First-principles data

formula, space group, functional, remark, "energy of mixing ΔE_mix (reference states: PbSe and SnSe, both in space group Fm-3m) [meV/atom]"
SnPb3Se4, No. 221, B3LYP, doubtful: it includes the strain energy of another functional's geometry, 15.03